Computed values

According to r2SCAN+rVV10, B1 BaO with 2 substitutional Ca on the Ba sublattice per 16-formula-unit supercell (one quasi-random cell, stress-free, space group Fmmm) (remark: not checked against measurements; its symmetry isn't settled) has an effective CN of Ba atoms of 5.9, a maximum displacement d_max of Ba from its ideal site of 0.07 Å and a maximum displacement d_max of O from its ideal site of 0.20 Å. At the r2SCAN+rVV10 level, perovskite BaZrO3 with 2 substitutional Gd_Ba and 1 V_Ba in 8 formula units (Pmm2 symmetry, lowest in energy of the configurations tested, relaxed at zero stress) (remark: not checked against measurements) shows an effective CN of Ba atoms of 10.2, a maximum displacement d_max of Ba from its ideal site of 0.18 Å, a mean distance between zirconium and its coordinating neighbours of 2.100 Å, a d_min of Zr bonds of 2.035 Å, an effective CN of Zr atoms of 5.9 and a maximum displacement d_max of Zr from its ideal site of 0.10 Å.